Calculated properties

Formula; Functional; Remark; ΔE_mix vs. R-3 BaBiO₃ and R-3 BaSbO₃ [meV/atom]
rhombohedral double perovskite BiBa₂SbO₆; N12-SX; doubtful: it includes the strain energy of another functional's geometry; -145.3